Computed values

compound; case; functional; remark; result
the reaction Hf(NH3)CpCl2* → Hf(NH3)CpCl* + Cl* on Hf/N-terminated HfN(100); -; r2SCAN+rVV10//rev-vdW-DF2; "this method puts whole depositions too far uphill; the program warned about an electronic state"; reaction energy E_rxn, non-interacting separate adsorbates -0.07 eV
the reaction N2H4* → NH2NH* + H* on Mo(110) precovered with 1.7 (CH3)3CN per nm²; 1.75 nm² cell; rev-vdW-DF2; not checked against measurements; reaction energy E_rxn, non-interacting separate adsorbates -1.35 eV
bare (0001) face of ruthenium; "reaction [C2H5O]* + Ru(EtCp)2 → EtCp* + [C2H5O]Ru(EtCp) (Ru(EtCp)2 = bis(ethylcyclopentadienyl)ruthenium) at a full inhibitor layer of ethanol (bound by EtOH → C2H5O* + ½ H2; 5.7 per nm²), less one molecule per cell,, cell footprint 1.57 nm²"; rev-vdW-DF2//r2SCAN+rVV10; "not checked against measurements; the separated products may be too high"; reaction energy between isolated reactants and isolated products 1.72 eV
reaction Al(dmap)I* → AlI* + dmap* on Al-terminated θ-CuAl2(001); dmap: 1-dimethylamino-2-propoxide; optB88-vdW//rev-vdW-DF2; this method puts whole depositions too far uphill; reaction energy E_rxn, non-interacting separate adsorbates 0.37 eV
elementary step Ti(C2H5)Cl3* + H* ⟶ TiCl3* + C2H6* on Al-terminated γ-phase TiAl(110); -; RPBE//rev-vdW-DF2; "this method puts whole depositions too far uphill; may include the slab's own magnetism"; reaction energy E_rxn, non-interacting separate adsorbates -0.36 eV
*BH2Cl → *BHCl + *H over Rh(211); -; r2SCAN+rVV10//rev-vdW-DF2; "not checked against measurements; the slab's lower magnetic state isn't used"; reaction energy E_rxn, non-interacting separate adsorbates -0.44 eV
*CHCHCC(C)O → *CCHCC(C)O + *H over Ir(211); -; RPBE//rev-vdW-DF2; not checked against measurements; reaction energy E_rxn, non-interacting separate adsorbates 0.16 eV
OH- and NH-terminated β-Si3N4(0001) (6.0 OH/nm², 6.0 NH/nm²); reaction N-H* + Mo(NMe2)4 → N-Mo(NMe2)3* + HNMe2 (Mo(NMe2)4 = tetrakis(dimethylamido)molybdenum), cell footprint 1.50 nm²; HSE06-D3(BJ)//r2SCAN+rVV10; "not checked against measurements; other bonds change too; the product isn't quite the equation's; the slab has a lower form"; reaction energy between isolated reactants and isolated products -0.17 eV
reaction Zr(N(CH3)2)* + H* → Zr* + HN(CH3)2* on Si-terminated ZrSi2(021) (axes c < a < b); -; optB88-vdW//rev-vdW-DF2; this method puts whole depositions too far uphill; reaction energy E_rxn, non-interacting separate adsorbates 1.07 eV
elementary step CH3CH2CH2CH3* → CH3CH2CH2CH2* + H* at the Al/Ni-terminated (110) surface of NiAl; -; RPBE//rev-vdW-DF2; not checked against measurements; reaction energy E_rxn, non-interacting separate adsorbates 1.18 eV
SiCl2N(CH3)2* → N(CH3)2* + SiCl2* on Si-terminated TaSi2(10-12); -; rev-vdW-DF2; not checked against measurements; reaction energy E_rxn, non-interacting separate adsorbates 0.30 eV
the reaction CH3CCH* → CH3CC* + H* on Ni(111); -; RPBE//rev-vdW-DF2; not checked against measurements; reaction energy E_rxn, non-interacting separate adsorbates 0.31 eV